Calculated properties

With HSE, we obtain for a Si vacancy near the interface between SiO<sub>2</sub> and relaxed Si<sub>0.25</sub>Ge<sub>0.75</sub>(001) (layer: amorphous SiO<sub>2</sub>, distance from interface 1: 0.2 Å, bonded atoms: 2 O + 2 Si) (remark: one site in one model; a metastable level; the defect moves or rebonds away from this site; includes a wider rearrangement of the stack; not converged with the cell's size; this method missed its lab check) an E<sub>T</sub>,vert(-1→-2) − E<sub>V</sub>(Si<sub>0.25</sub>Ge<sub>0.75</sub>) of 0.82 eV, a relaxation energy after the vertical transition from charge -1 to -2 of 0.26 eV, an E<sub>T</sub>,vert(-2→-1) − E<sub>V</sub>(Si<sub>0.25</sub>Ge<sub>0.75</sub>) of 0.37 eV, a relaxation energy after the vertical transition from charge -2 to -1 of 0.18 eV and a ΔQ (-1/-2) of 3.0 amu^½ Å.